PBEsol run on orthorhombic ScZrGa4(0 1 0) surface (Imm2, orthorhombic), 9.8 Å slab finished: surface energy per unit area = 1.71 J m⁻²
rVV10 run on monoclinic Ta2Mo6Se15Cl (Cm, monoclinic) finished: DOS within ~0.4 eV of EF = 0.436 states/eV per atom
r2SCAN run on rhombohedral CaYSe2 (R-3m, rhombohedral), P_Se center, substitution level 1/14 finished: substitutional energy = 0.25 eV
r2SCAN run on triclinic Pb6SnPTe6 (P1, triclinic), dopants close together (remark: doubtful) finished: pair association energy (negative favors association) = -0.207 eV
LDA run on orthorhombic In3SbTe2(1 0 0) surface (Immm, orthorhombic), 8.6 Å slab finished: DOS within ~0.2 eV of EF = 0.287 states/eV per atom
r2SCAN run on monoclinic Sr2Sc2O5(0 1 0) surface (C2/m, monoclinic), 8.2 Å slab finished: surface energy per unit area = 1.09 J m⁻²
HSE06 run on monoclinic TaNb3Se3S3 (Pm, monoclinic) finished: atomic volume = 19.0 A^3/atom
PBEsol run on cubic Ti3Te(1 1 1) surface (Pm-3m, cubic), 11.8 Å slab finished: work function Φ = 3.92 eV
PBEsol run on Pd2CuSn (P4/mmm), neutral Pd-on-Sn antisite, 32-atom cell, from the pure elements finished: ΔEf = 0.54 eV
PBEsol run on orthorhombic FeAl (Imma, orthorhombic), Fe_Al^{0} center, 36-atom simulation cell, Fe-rich chemical potentials finished: ΔEf = -0.12 eV
HISS+SOC run on tetragonal Sr2SbBr(1 1 0) surface (I41/amd, tetragonal), 9.2 Å slab finished: computed lowest direct band-gap energy E_dir = 1.538 eV
WC run on tetragonal TiPd6In (P4/mmm, tetragonal), Nb_Ti center, substitution level 1/4 (remark: doubtful: it includes the strain energy of another functional's geometry) finished: substitutional energy = 0.61 eV
HSE06 run on SrAg2Zn2 (P4/nmm), (100) surface, 4.5 Å film (remark: doubtful) finished: DOS within ~0.2 eV of EF = 0.383 states/eV per atom
TASK run on BeHg3Te4 (I-42m), (100) surface, 12.6 Å film (remark: doubtful: the cells may differ in a second way, such as a distortion that only some of them made, so their differences needn't come from the stated change) finished: electron affinity (EA) = 3.74 eV
vdW-DF2 run on HgPtCl6 (C2/m), sheet, 1 layer (remark: doubtful: it includes the strain energy of another functional's geometry) finished: formation energy = -0.54 eV per atom
EAM (force field) run on Pt2Cu3 (P4/mmm) (remark: doubtful: it relaxed to a cell whose proportions differ from the given one's by over 8%) finished: shear modulus (VRH average) = 48.74 GPa, modulus of elasticity (Hill average) = 133.0 GPa, C11 = 239.8 GPa, C12 = 105.1 GPa, C13 = 147.6 GPa, C33 = 191.8 GPa
BLYP run on cubic PtGe2(3 1 1) surface (Fm-3m, cubic), 9.0 Å slab finished: work function Φ = 4.36 eV
MACE-MPA-0 (machine-learned potential) run on orthorhombic InS (Pnnm, orthorhombic), Ca_In center, substitution level 1/16 (remark: doubtful: it relaxed to a cell whose proportions differ from the given one's by over 8%) finished: substitutional energy = -1.64 eV
EV93 run on InSb2S4F, Ge_Sb center (5-fold site) in a sheet, substitution level 1/8 (remark: doubtful) finished: VBM depth below vacuum = 5.11 eV
PBEsol run on Ir8Rh (I4/mmm) finished: DOS within ~0.2 eV of EF = 0.916 states/eV per atom
PBEsol+SOC run on BaPt4In (F-43m), Eu substituting for Ba, 1 in 4 finished: DOS within ~0.4 eV of EF = 0.643 states/eV per atom, cell spin magnetic moment = 6.444 μ_B, maximum local spin moment = 6.324 μ_B, magnitude of the largest atomic orbital magnetic moment = 0.672 μ_B
PBEsol run on trigonal Ba3SrNb2O9 (P-3m1, trigonal), Cr_Nb center, substitution level 1/4 finished: cell spin magnetic moment = 0.998 μ_B, maximum local spin moment = 0.969 μ_B
PBEsol run on orthorhombic Ga6P4SbAs (C222, orthorhombic), As_Ga^{0} center (next to 4 P), 48-atom supercell, elemental reference states finished: ΔEf = 2.18 eV
HISS run on rhombohedral Mg3Zr2 (R-3m, rhombohedral), Nb_Zr center, substitution level 1/14 finished: DOS within ~0.4 eV of EF = 0.514 states/eV per atom